DFT results

## InGaZnO4 (amorphous, low density, 4.75 g/cm³), O atom (neighbours Ga at 1.84 Å (which has 4 O), Ga at 1.89 Å (4 O), In at 2.25 Å (4 O), Zn at 2.44 Å (4 O); 2.61 Å from the defect) at an O vacancy holding two H (charge 0; as two H on metals; the missing O was bonded to 2 In and 1 Zn; nearest metals In at 2.1 Å, In at 2.5 Å, Zn at 2.5 Å, Zn at 2.6 Å and Zn at 3.7 Å)
HSE06 on r2SCAN geometries results
remark: such values missed their lab check; a learned potential made the glass
¹⁷O quadrupolar coupling constant C_Q: 4.33 MHz
electric-field-gradient (EFG) asymmetry η: 0.84